* Y2CaAs2 [P4/mbm]: r2SCAN maximum ρλ over the transport axes 134 ×10⁻¹⁶ Ω m²
* Pd12SrB6 [R-3m]: r2SCAN maximum ρλ over the transport axes 18.8 ×10⁻¹⁶ Ω m²
* TcBe8Al3 [P3m1]: r2SCAN maximum ρλ over the transport axes 53.2 ×10⁻¹⁶ Ω m²
* IrMg2BaGe [P4/mmm]: r2SCAN maximum ρλ over the transport axes 35.4 ×10⁻¹⁶ Ω m², current spin polarisation P 16 %
* Mg6Sr5Ba [Cmmm]: r2SCAN maximum ρλ over the transport axes 22.7 ×10⁻¹⁶ Ω m²
* Ni12Y [I4/mmm]: r2SCAN maximum ρλ over the transport axes 11.3 ×10⁻¹⁶ Ω m², current spin polarisation P 58 %
* Ga2Au3La [C2/m]: r2SCAN maximum ρλ over the transport axes 24.0 ×10⁻¹⁶ Ω m²
* Hf2Se3 [Cc]: r2SCAN maximum ρλ over the transport axes 131 ×10⁻¹⁶ Ω m²
* Pd12TiMg3 [P4/mmm]: r2SCAN maximum ρλ over the transport axes 17.5 ×10⁻¹⁶ Ω m²
* SnAlAu4Mg2 [R-3m]: r2SCAN maximum ρλ over the transport axes 12.9 ×10⁻¹⁶ Ω m²
* Ir3Ni7 [C2/m]: r2SCAN maximum ρλ over the transport axes 12.0 ×10⁻¹⁶ Ω m², current spin polarisation P 17 %
* Ge2Te3 [R-3m]: r2SCAN+rVV10 maximum ρλ over the transport axes 22.5 ×10⁻¹⁶ Ω m²
* MgSc3C [Pmmm]: r2SCAN maximum ρλ over the transport axes 104 ×10⁻¹⁶ Ω m²
* Sn2La4As [I-42d]: r2SCAN maximum ρλ over the transport axes 73.7 ×10⁻¹⁶ Ω m², current spin polarisation P 57 %
* In4RhSc5 [P4/mmm]: r2SCAN maximum ρλ over the transport axes 24.0 ×10⁻¹⁶ Ω m², current spin polarisation P -5 %
* CuCo [P-3m1]: r2SCAN maximum ρλ over the transport axes 21.5 ×10⁻¹⁶ Ω m²
* Ta3Nb6Rh [P21/m]: r2SCAN maximum ρλ over the transport axes 12.5 ×10⁻¹⁶ Ω m²
* AuPd6Ge [P4/mmm]: r2SCAN maximum ρλ over the transport axes 11.4 ×10⁻¹⁶ Ω m²
* Pt5Pd2Mn [I4/mmm]: r2SCAN maximum ρλ over the transport axes 12.2 ×10⁻¹⁶ Ω m², current spin polarisation P 15 %
* Pd2Rh3Ca8 [Cmmm]: r2SCAN maximum ρλ over the transport axes 30.0 ×10⁻¹⁶ Ω m²
* Zn2Au2YLa2Si4 [Immm]: r2SCAN maximum ρλ over the transport axes 27.7 ×10⁻¹⁶ Ω m²
* Pd2Mg9Sr [I4_1/amd]: r2SCAN maximum ρλ over the transport axes 19.3 ×10⁻¹⁶ Ω m²
* Pd12Zn3As [P4/mmm]: r2SCAN maximum ρλ over the transport axes 20.1 ×10⁻¹⁶ Ω m²
* ZrMnNiAl5 [I4mm]: r2SCAN maximum ρλ over the transport axes 20.8 ×10⁻¹⁶ Ω m², current spin polarisation P 39 %